Simulation summary

crystal & space group & functional & result \\
\hline
LaMgAgSn$_2$ intermetallic & I$\bar{4}$m2 & DFT (r2SCAN) & CIE L* 77; CIE 1976 a* coordinate -1; CIE b* 1; metric chroma C*$_{ab}$ 1 \\
C$_9$H$_{14}$CdKN$_3$O$_{10}$ & P$\bar{1}$ & r2SCAN+rVV10 & calculated band gap 5.04 eV \\
Ta$_2$PdSe$_2$S$_4$ & C2/m & r2SCAN+rVV10 & Pd 4d contribution to N(E$_F$) in states per eV per Pd atom 0.028; Ta 5d contribution to N(E$_F$) in states per eV per Ta atom 0.12; Se 4p contribution to N(E$_F$) in states per eV per Se atom 0.017; S 3p contribution to N(E$_F$) in states per eV per S atom 0.027 \\
MgZr2N & R3m & DFT (r2SCAN) & imaginary part of the interband dielectric function at 0.5 eV 21; imaginary part of the interband dielectric function at 0.75 eV 24; imaginary part of the interband dielectric function at 1 eV 22; imaginary part of the interband dielectric function at 1.25 eV 24; imaginary part of the interband dielectric function at 1.5 eV 23; imaginary part of the interband dielectric function at 2 eV 15 \\